Calculated properties

crystal & case & theory & remark & result \\
\hline
amorphous SiO₂ with 4.1 OH/nm² & reaction O-H* + MoOCl4 → O-MoOCl3* + HCl at a full inhibitor layer of ethanol (bound by EtOH + OH* → C2H5O* + H2O; 3.4 per nm²), less one molecule per cell,, in-plane cell area 1.45 nm² & rev-vdW-DF2//r2SCAN+rVV10 & not checked against measurements; an unconfirmed saddle; one patch of a glass that a learned potential made; the slab has a lower form & ΔE‡ relative to the separated reactants -0.07 eV; ETS − EIS, with the adsorbed state as initial state (IS) 0.79 eV; shift of the transition-state energy by the inhibitor, inhibited less uninhibited surface, each at its best site 0.21 eV \\
bare W(110) & reaction Ru(EtCp)2 → C14H17Ru* + H* (by C-H scission; Ru(EtCp)2 = bis(ethylcyclopentadienyl)ruthenium) at a full inhibitor layer of butylphosphonic acid (bound by BuPO3H2 → PC4H10O3* + ½ H2; 5.4 per nm²), 1.48 nm² cell & rev-vdW-DF2//r2SCAN+rVV10 & not checked against measurements; a structure isn't fully relaxed; from a constrained structure, not a true saddle; the inhibitors move aside, over an unknown barrier & ΔE‡ relative to the separated reactants 6.05 eV; ETS − EIS, with the adsorbed state as initial state (IS) 6.54 eV; shift of the transition-state energy by the inhibitor, inhibited less uninhibited surface, each at its best site 9.50 eV \\
bare (0001) face of ruthenium & reaction [C5H7N2]* + Ru(tmm)(CO)3 → [C5H7N2]Ru(tmm)(CO)2* + CO (Ru(tmm)(CO)3 = tricarbonyl(trimethylenemethane)ruthenium) at a full inhibitor layer of 1,3-dimethylimidazol-2-ylidene (bound by IMe → C5H7N2* + ½ H2; 3.8 per nm²), less one molecule per cell,, in-plane cell area 1.57 nm² & optB88-vdW//r2SCAN+rVV10 & not checked against measurements; the top may be a constrained point on the way into the layer & ΔE‡ relative to the separated reactants 1.08 eV \\
amorphous Si₃N₄ film surface with NH₂ and NH site densities of 4.3 and 4.3 nm⁻², respectively & reaction N-H* + MoO2Cl2 → N-MoO2Cl* + HCl at a full inhibitor layer of benzoic acid (bound by PhCOOH + NH2* → C7H5O2* + NH3; 4.3 per nm²), in-plane cell area 1.16 nm² & rev-vdW-DF2//r2SCAN+rVV10 & not checked against measurements; an unconfirmed saddle; its edge-sharing tetrahedra may be unusually reactive; one patch of a glass that a learned potential made; the slab has a lower form & ΔE‡ relative to the separated reactants 2.12 eV; ETS − EIS, with the adsorbed state as initial state (IS) 2.46 eV \\
amorphous HfO₂ with 6.7 OH/nm² & reaction O-H* + HfCl4 → O-HfCl3* + HCl at a full inhibitor layer of ethanethiol (bound by EtSH + OH* → C2H5S* + H2O; 3.3 per nm²), in-plane cell area 1.19 nm² & r2SCAN+rVV10 & not checked against measurements; from a constrained structure, not a true saddle; one patch of a glass that a learned potential made & ΔE‡ relative to the separated reactants -0.79 eV; ETS − EIS, with the adsorbed state as initial state (IS) 0.64 eV; shift of the transition-state energy by the inhibitor, inhibited less uninhibited surface, each at its best site 0.85 eV \\